[CCSD(T)//ωB97X-D3(BJ)] the gas-phase dissociation GaMe(PH3) → GaMe + PH3 (remark: not checked against measurements): bond dissociation energy at 0 K = 0.10 eV